Computed values

We ran DFT-r2SCAN on YZr$_{4}$S$_{8}$ (space group R-3m) and found that its Y 4d PDOS at E$_{F}$ (states/eV/Y atom) is 0.31, its Zr 4d PDOS at E$_{F}$ (states/eV/Zr atom) is 0.73 and its S 3p PDOS at E$_{F}$ (states/eV/S atom) is 0.091.
When ZnZrNb2O8 (space group P2) is calculated with DFT-r2SCAN, the elastic stiffness C11 is 278 GPa, the elastic stiffness C12 is 130 GPa, the elastic stiffness C13 is 149 GPa, the elastic stiffness C22 is 207 GPa, the elastic stiffness C23 is 97.7 GPa and the elastic stiffness C33 is 290 GPa.
We ran DFT-r2SCAN on MgPd$_{8}$P$_{2}$ (space group C2/m) and found that its zz component of the Mg electric-field-gradient tensor in its principal axis system is -0.31 ×10²¹ V/m², its electric field gradient asymmetry η at the magnesium nucleus is 0.95, its size of the Mg NMR quadrupolar coupling C$_{Q}$ is 1.47 MHz, its highest Mg NQR frequency is 0.392 MHz, its zz component of the P electric-field-gradient tensor in its principal axis system is -1.82 ×10²¹ V/m² and its electric field gradient asymmetry η at the phosphorus nucleus is 0.75.
We ran r2SCAN shifted to the HSE06 gap with spin–orbit coupling on Bi$_{2}$InGaO$_{6}$ (space group P2$_{1}$/c) and found that its photon energy at which the direct absorption coefficient reaches 1 μm⁻¹ is 3.55 eV, its calculated E$_{onset}$ − E$_{g}$ is 0.07 eV, its photon energy at which the direct absorption coefficient reaches 10 μm⁻¹ is 3.67 eV, its α at 589 nm (direct transitions only) is 0.00 per μm and its photovoltaic efficiency limit of a 0.5 μm film from direct optical transitions is 1.0 %.
We ran DFT-r2SCAN on Ca$_{2}$PdAuP$_{2}$ (space group P-6m2) and found that its L* value is 68, its a* value is -3, its b* value is -2 and its CIELAB chroma C* is 4.
We ran DFT-r2SCAN on FeNi$_{4}$Cu$_{3}$ (space group I4/mmm) and found that its ΔH$_{f}$ is 0.0 eV per atom.
We ran r2SCAN+rVV10 shifted to the HSE06 gap on C$_{12}$H$_{18}$N$_{2}$O$_{4}$ (space group P2$_{1}$) and found that its refractive index n along [010] at λ = 589 nm is 1.60, its RI at 589 nm (32° from the c axis) is 1.66 and its real part of the refractive index at 589 nm with the electric field 20° off the a axis is 1.68.
When orthorhombic Co3TmP2 (space group Pmmn, no. 59) is calculated with DFT-r2SCAN, the average Bader volume of Tm is 13.2 Å³, the average Bader volume of Co is 11.1 Å³ and the average Bader volume of P is 14.8 Å³.
When CH$_{3}$NH$_{3}$SnCl$_{3}$ (space group Pm) is calculated with r2SCAN+rVV10, the calculated E$_{g}$ (direct) is 2.40 eV and the calculated band gap with SOC is 2.20 eV.
We ran DFT-r2SCAN on HfZr$_{2}$PdCu$_{2}$Al$_{3}$ (space group Amm2) and found that its average imaginary part of the interband relative permittivity (800–2500 nm) is 36.
When Rb$_{2}$Si$_{2}$O$_{5}$ (space group C2/c) is calculated with DFT-HSE06, the calculated band gap is 5.8 eV.
When NiAu5In4 (space group C2/m) is calculated with DFT-r2SCAN, the plasma frequency is 5.50 eV, the √⟨v_F²⟩ is 7.84 ×10⁵ m/s, the ρ·λ is 14.2 ×10⁻¹⁶ Ω m², the lowest plasma frequency ω$_{p}$ is 4.80 eV, the maximum Drude plasma frequency is 6.38 eV and the resistivity × MFP along the best axis is 11.2 ×10⁻¹⁶ Ω m².